DFT results

Crystal	Symmetry	Case	Theory	Computed smallest direct gap [eV]	lab value
cubic GaK2BO4	F-43m	-	r²SCAN+SOC	4.216	-
SrPbAsI	R3m	-	r²SCANh	2.116	-
orthorhombic ordered Sn0.5Si0.5O2	Cmmm	shear strain of +1.5% between the [010] and [100] directions	GLLB-SC	4.497	-
4H-zinc(II) sulfide	-	starting from P63mc structure 1	GLLB-SC	3.508	band gap = 3.85 eV (4H)